Computed values

At the r²SCAN with spin-orbit coupling level, orthorhombic AgCuSe (copper silver selenide) (Cmcm) shows a spin splitting at the top of the valence band with the r2SCAN meta-GGA of 0.000 meV, a r2SCAN Rashba coefficient α$_{R}$ at the valence band maximum of 0.00 eV Å, a r2SCAN spin splitting at the conduction band minimum of 0.000 meV, an α$_{R}$ (CBM, r2SCAN) of 0.00 eV Å and a valley splitting at the valence band maximum (r2SCAN) of 0.000 meV.

According to r²SCAN with spin-orbit coupling, TlCuS (P4/nmm) has a spin splitting at the top of the valence band with the r2SCAN meta-GGA of 0.000 meV, a r2SCAN Rashba coefficient α$_{R}$ at the valence band maximum of 0.00 eV Å, a r2SCAN spin splitting at the conduction band minimum of 0.000 meV, an α$_{R}$ (CBM, r2SCAN) of 0.00 eV Å and a valley splitting at the valence band maximum (r2SCAN) of 0.000 meV.